Calculated properties

Task: estimate the SevenNet-l3i5 (machine-learned potential) result for rhombohedral Mn2O6SnTi in R3.
Answer: bulk modulus 155 GPa

Task: estimate the MACE-MPA-0 (machine-learned potential) result for cubic Mg2O4Zr in Fd-3m.
Answer: bulk modulus 131 GPa

Task: estimate the GGA-PBEsol result for trigonal As5O9Rb3 in P31m.
Answer: bulk modulus 15 GPa

Task: estimate the DFT-LDA result for tetragonal SnTeZr in P4/nmm.
Answer: bulk modulus 98 GPa

Q: What does PET-OMat-S (machine-learned potential) give for tetragonal Co2Ni3Ru3 in P-4m2?
A: The bulk modulus is 207 GPa.

Q: What does MACE-MPA-0 (machine-learned potential) give for Cu3Au-type Ni3Pt?
A: The bulk modulus is 213 GPa.

Task: estimate the GGA-PBE result for orthorhombic ordered Si0.75Ge0.25O2 in Cmmm.
Answer: bulk modulus 253 GPa

Q: What does GGA-PBE give for orthorhombic TaW2 in Fmmm?
A: The bulk modulus is 266 GPa.

Q: What does MACE-MPA-0 (machine-learned potential) give for orthorhombic Ge3Mo2Si5V2 in Amm2?
A: The bulk modulus is 193 GPa.

Task: estimate the PET-OMat-S+D3(BJ) (machine-learned potential) result for t-Te.
Answer: bulk modulus 34 GPa
As measured, Te (P3221) has a bulk modulus of 23 GPa (298 K, isothermal).

Task: estimate the PBE+D3(BJ) result for rhombohedral InSbSe2Te in R3m.
Answer: bulk modulus 38 GPa

Q: What does GFN1-xTB (tight binding) give for SnSi5 in P3m1?
A: The bulk modulus is 76 GPa.

Task: estimate the GFN1-xTB (tight binding) result for hexagonal NbSe8W3 in P-6m2.
Answer: bulk modulus 54 GPa

Task: estimate the PET-MAD-S 1.6 (machine-learned potential) result for monoclinic As2P2PbSi2Sn in Cm (remark: doubtful: it relaxed to a cell whose proportions differ from the given one's by over 8%).
Answer: bulk modulus 61 GPa

Task: estimate the GGA-PBEsol result for L12 Ga3Lu.
Answer: bulk modulus 79 GPa

Q: What does PET-MAD-S 1.6 (machine-learned potential) give for tetragonal C5V3W2 in I-4m2?
A: The bulk modulus is 224 GPa.

Task: estimate the GGA-PBE result for InScAl2N4 in P-42m.
Answer: bulk modulus 158 GPa

Q: What does PET-OMAD-S (machine-learned potential) give for trigonal Cd2HgS2Se in P3m1?
A: The bulk modulus is 56 GPa.

Task: estimate the MACE-MPA-0+D3(BJ) (machine-learned potential) result for orthorhombic Na2O4PbZn in C2221.
Answer: bulk modulus 59 GPa

Q: What does GGA-PBE give for MgCdNF in P3m1?
A: The bulk modulus is 68 GPa.

Q: What does GGA-PBEsol give for cubic PbSe in Fm-3m (same cell size and shape as PbS)?
A: The bulk modulus is 82 GPa.
When unstrained PbSe (Fm-3m) is measured, the bulk modulus is 54.1 GPa (298 K).

Q: What does SevenNet-l3i5 (machine-learned potential) give for Li2TaNbO6 in Pmm2?
A: The bulk modulus is 117 GPa.

Q: What does GFN1-xTB (tight binding) give for Ti4VCN4 in R3m?
A: The bulk modulus is 228 GPa.

Q: What does GGA-PBEsol give for trigonal Hg3S2Te in P3m1 (same cell size and shape as Cd3S2Te)?
A: The bulk modulus is 58 GPa.

Q: What does PET-OMat-S (machine-learned potential) give for hexagonal Co2CrFeP2 in P-62m?
A: The bulk modulus is 186 GPa.

Task: estimate the rigid-ion Morse (force field) result for monoclinic GeMgO6Sc2 in P21/c.
Answer: bulk modulus 161 GPa

Q: What does MACE-MPA-0 (machine-learned potential) give for monoclinic Ca2O6PbSn in C2/m?
A: The bulk modulus is 136 GPa.

Q: What does GGA-PBEsol give for tetragonal ordered Hf0.5Ti0.5N in P4/mmm?
A: The bulk modulus is 290 GPa.

Task: estimate the SevenNet-l3i5+D3(BJ) (machine-learned potential) result for monoclinic ordered In0.4Al0.6As in C2.
Answer: bulk modulus 62 GPa

Task: estimate the MACE-MPA-0 (machine-learned potential) result for tetragonal IO2PTh2 in P4mm.
Answer: bulk modulus 33 GPa

Task: estimate the PET-OMat-S (machine-learned potential) result for Heusler InPd2Sc in Fm-3m.
Answer: bulk modulus 118 GPa

Task: estimate the r²SCAN result for cubic Li3NbS4 in P-43m (same cell size and shape as Li3CrS4).
Answer: bulk modulus 16 GPa